MnFeCo6B4 (space group Amm2)
functional: PBEsol+DMFT
max. long-lived d moment (PM state): 2.332 μB
maximum equal-time d-shell moment: 2.848 μB

tetragonal KAuTe2 (space group P4/mbm, #127)
functional: HSE06
E_f: -0.6 eV per atom